Q: What does PBEsol give for CuYSi in #194?
A: The thermal pressure coefficient at 300 K (PBEsol) is 2.54 MPa/K.

Task: estimate the PBEsol result for Ir2LaGe2 in #129.
Answer: thermal pressure coefficient at 300 K (PBEsol) 3.96 MPa/K and magnitude of (∂P/∂T)_V at 300 K from PBEsol 3.96 MPa/K

Q: What does PBEsol give for PrB6 in #221?
A: The thermal pressure coefficient at 300 K (PBEsol) is 3.41 MPa/K.